First-principles data

Within r²SCAN, Y3Fe2Ge7 (space group #65) is found to have a rigidity modulus of 42 GPa and a modulus of elasticity in tension of 109 GPa.
Within HSE06, K3ScSi2O7 (space group P63/mmc) is found to have a theoretical minimum direct band gap of 5.27 eV.
Within r²SCAN, Pd12PbBi3 (space group #25) is found to have an enthalpy of formation of -0.25 eV per atom.
A neutral S vacancy in Zn3Al2S6 (space group R3) was studied in r²SCAN, where its M_tot(with vacancy) − M_tot(pristine) equals 0.00 μB.
Within strained cells' stresses (r²SCAN+D4), SbSiTe3 (space group R-3) (temperature: 300, carriers: holes, doping: 19) is found to have a P-wave modulus M as provided to AMSET of 40 GPa.
SrAg2In2 (space group #62) was studied in r²SCAN, where its net magnetization equals 0.00 μB per atom.
Within r²SCAN, the (110) surface of cubic perovskite BaThO3 is found to have a surface energy per unit area of 0.63 J/m2.
KGaSi2S6 (space group P1) was studied in HSE06, where its enthalpy of formation equals -0.94 eV per atom.
Na on Ca's site in CaY2O4 (space group Fd-3m) was studied in r²SCAN, against HSE06's band edges, where its acceptor CTL w.r.t. VBM equals 1.06 eV and its depth of the defect's deepest level from the nearer band edge equals 1.06 eV.
Rh4GeAs3 (space group #6) was studied in r²SCAN, where its rigidity modulus equals 74 GPa and its modulus of elasticity in tension equals 194 GPa.
InMo7(P2O7)8 (space group #2) was studied in r²SCAN+U, where its average volume per atom equals 13.1 Å³/atom.
Cu3Se2S (space group Cmcm) was studied in r²SCAN, where its average volume per atom equals 18.5 Å³/atom.
Within G0W0 from r²SCAN, LiBa4Sb3O12 (space group #229) is found to have a theoretical G₀W₀ quasiparticle band gap of 4.05 eV.
Within r²SCAN, Nb2Fe3Ir (space group #194) (NM calculation) is found to have a theoretical band gap of 0.00 eV.
The (111) surface of PrNiSi2 (space group #63) (NM calculation) was studied in r²SCAN, where its electron work function equals 3.92 eV.
Within PBE0, MgHfO3 (space group #161) is found to have an average volume per atom of 11.4 Å³/atom.
The (10-13) surface of Ti2Nb3Mo4 (space group #164) was studied in r²SCAN, where its surface energy per unit area equals 2.50 J/m2.
Cu2Ga2Te3Se (space group C2) was studied in HSE06, where its theoretical minimum direct band gap equals 1.32 eV and its theoretical energy gap including spin-orbit interaction equals 1.13 eV.
HgAu2GeTe2Se2 (space group #5) was studied in HSE06+D3, where its net magnetization equals 0.00 μB per atom.
Within r²SCAN, the (11-21) surface of TmMgAu (space group #189) (remark: on the TmAu side of (11−21), next to Au, Mg and Tm) is found to have a r²SCAN co-adsorption energy of adjacent H2 fragments of -1.00 eV.
Mo5GeB2 (space group #140) was studied in r²SCAN, where its enthalpy of formation equals -0.32 eV per atom.
The (103) surface of LaCu2Sn2 (space group #129) was studied in r²SCAN, where its surface energy per unit area equals 1.00 J/m2.
Bi on Sn's site in Be2Sn2AsP3 (space group C2) was studied in the study of a defect (r²SCAN, along one configuration coordinate), where its defect luminescence FWHM at room temperature equals 0.23 eV and its defect electron-phonon coupling strength (Huang-Rhys S) equals 4.1.
Tl2F5 (space group #15) was studied in r²SCAN, where its enthalpy of formation equals -1.96 eV per atom.